Pd$_3$PtNi$_2$Si$_3$ (Amm2, orthorhombic) was studied in DFT (PBE) (remark: doubtful: it includes the strain energy of another functional's geometry), where its enthalpy of mixing ΔH$_{mix}$ from the Amm2 end members PtPdSi and NiPdSi equals 23.05 meV/atom.